When AuGeSe [Pca21] is calculated with r2SCAN meta-GGA, the mean Bader charge (Au) is -0.27 e, the mean Bader charge (Ge) is 0.69 e and the mean Bader charge (Se) is -0.42 e.

When CoRh2TiO6 [R3] is calculated with r2SCAN+U, the mean Bader charge (Co) is 1.43 e, the mean Bader charge (Rh) is 1.37 e, the mean Bader charge (Ti) is 2.34 e and the mean Bader charge (O) is -1.09 e.

When Cs6H3ClF2 [C2/m] is calculated with r2SCAN+rVV10, the mean Bader charge (Cs) is 0.82 e, the mean Bader charge (H) is -0.76 e, the mean Bader charge (Cl) is -0.84 e and the mean Bader charge (F) is -0.89 e.

We ran r2SCAN meta-GGA on cobalt phosphosulfide [Pbca] and found that its mean Bader charge (Co) is 0.44 e, its mean Bader charge (P) is 0.18 e and its mean Bader charge (S) is -0.62 e.

When PbMgI4 [C2/m] is calculated with r2SCAN+rVV10, the mean Bader charge (Pb) is 0.98 e, the mean Bader charge (Mg) is 1.68 e and the mean Bader charge (I) is -0.67 e.

We ran r2SCAN meta-GGA on URuAl [P-62m] and found that its mean Bader charge (U) is 1.17 e, its mean Bader charge (Ru) is -2.49 e and its mean Bader charge (Al) is 1.32 e.

We ran r2SCAN+U on CoPdRh2O6 [Cmmm] and found that its mean Bader charge (Co) is 1.44 e, its mean Bader charge (Pd) is 1.06 e, its mean Bader charge (Rh) is 1.59 e and its mean Bader charge (O) is -0.95 e.

When C15 CaIr2 [Fd-3m] is calculated with r2SCAN meta-GGA, the mean Bader charge (Ca) is 1.38 e and the mean Bader charge (Ir) is -0.69 e.